{"compound": "2H-WSSe", "system": "sheet, 4 ML", "method": "rev-vdW-DF2", "remark": "doubtful", "WF [eV]": 3.43}
{"compound": "AuSbS2", "space_group": "P4mm", "system": "sheet, 3 layers", "method": "DFT-LDA", "remark": "doubtful", "WF [eV]": 5.29}
{"compound": "monoclinic HfZr2VSe8", "space_group": "C2/m", "system": "sheet, 1L", "method": "PBE+D3(BJ)", "WF [eV]": 5.49}
{"compound": "TiSnSeS3", "system": "sheet", "method": "DFT (PBE)", "WF [eV]": 5.92}
{"compound": "monoclinic Zr2NiZnAl2", "space_group": "C2/m", "system": "(010) surface, 7.6 Å slab", "method": "DFT (PBEsol)", "WF [eV]": 4.08}
{"compound": "orthorhombic MgAlB4", "space_group": "Immm", "system": "(100) surface, 4.6 Å slab", "method": "DFT-LDA", "WF [eV]": 4.92}
{"compound": "SnCuO2", "system": "sheet", "method": "BLYP", "remark": "doubtful", "WF [eV]": 4.98}
{"compound": "orthorhombic PtAgCuZn", "space_group": "Pmm2", "system": "(110) surface, 6.7 Å slab", "method": "optB88-vdW", "remark": "doubtful: the k-mesh, or the interpolation on it, may be too coarse", "WF [eV]": 5.13}
{"compound": "orthorhombic Mo2AsP", "space_group": "Pmc21", "system": "(010) surface, 12.8 Å slab", "method": "DFT-LDA", "WF [eV]": 3.84}
{"compound": "rhombohedral NaFeO2", "space_group": "R-3m", "system": "(11-20) surface, 7.1 Å slab", "method": "r2SCAN meta-GGA", "remark": "doubtful", "WF [eV]": 3.31}
{"compound": "orthorhombic CoNiB", "space_group": "Fmmm", "system": "(110) surface, 5.4 Å slab", "method": "DFT (PBE)", "WF [eV]": 4.72}
{"compound": "orthorhombic TaVP2", "space_group": "Imm2", "system": "(100) surface, 6.4 Å slab", "method": "DFT (PBE)", "WF [eV]": 4.76}
{"compound": "tetragonal Zr3Ga2", "space_group": "P4/mbm", "system": "(100) surface, 3.6 Å slab", "method": "DFT (PBE)", "WF [eV]": 3.40}
{"compound": "monoclinic TiTaSi4", "space_group": "P2/c", "system": "(001) surface, 8.3 Å slab", "method": "DFT (PBEsol)", "WF [eV]": 4.29}
{"compound": "L12 MnNi3", "space_group": "Pm-3m", "system": "(111) surface, 8.1 Å film", "method": "DFT (PBEsol)", "WF [eV]": 4.95}
{"compound": "cubic Ta2MoCo", "space_group": "Fm-3m", "system": "(110) surface, 6.7 Å slab", "method": "DFT (PBE)", "WF [eV]": 4.60}
{"compound": "hexagonal MoN", "space_group": "P63/mmc", "system": "(11-20) surface, 4.3 Å slab", "measured": "MoN (phase not stated): work function = 5.33 eV (capacitor top electrode material)", "method": "DFT (PBEsol)", "WF [eV]": 3.92}
{"compound": "orthorhombic ZrTiN", "space_group": "Cmmm", "system": "(100) surface, 13.9 Å slab", "method": "r2SCAN+SOC", "WF [eV]": 3.61}
{"compound": "Hf2ZrSn3Se12", "system": "sheet", "method": "DFT (PBE)", "WF [eV]": 5.94}
{"compound": "orthorhombic Ba2GeSi", "space_group": "Amm2", "system": "(010) surface, 7.5 Å slab", "method": "AM05", "WF [eV]": 1.95}
{"compound": "rhombohedral BeSiCTe", "space_group": "R3m", "system": "sheet, 3 ML", "method": "DFT-LDA", "remark": "doubtful", "WF [eV]": 5.18}
{"compound": "FeSe", "system": "sheet", "method": "r2SCAN meta-GGA", "remark": "doubtful", "WF [eV]": 4.45}
{"compound": "orthorhombic TiCoCuAl", "space_group": "Pmm2", "system": "(110) surface, 8.7 Å slab", "method": "r2SCAN meta-GGA", "WF [eV]": 4.45}
{"compound": "orthorhombic PtSi", "space_group": "Pnma", "system": "(100) surface, 11.2 Å film", "measured": "PtSi (Pnma): work function = 4.97 eV", "method": "DFT (PBE)", "WF [eV]": 5.05}